Computed values

crystal; case; theory; remark; result
a free-standing (010) film of 6 cation layers cut from monoclinic (P21/c) Hf0.5Zr0.5O2; Hf and Zr in alternate planes, with 4 H2O taken up on each face per 27 Å² cell; r²SCAN+rVV10; "not checked against measurements; some molecules are loosely bound and turn easily; sensitive to the arrangement of H"; mean Bader charge of H2O bound to no cations (at the face with the lower vacuum level) -0.01 e
free-standing (100) slab of polar orthorhombic (Pca21) ZrO2 with 6 cation layers; P ∥ c, 4 H2O(ads) per face, 26 Å² cell; r²SCAN+rVV10; "not checked against measurements; some molecules are loosely bound and turn easily; sensitive to the arrangement of H"; "mean Bader charge of H2O bound to no cations (at the face with the higher vacuum level) 0.00 e; avg. bond length of H2O bound to 1 cation (higher-E_vac face) 2.33 Å; atoms-in-molecules (AIM) charge averaged over H2O species bonded to 1 cation on the face with the higher-lying vacuum level 0.00 e"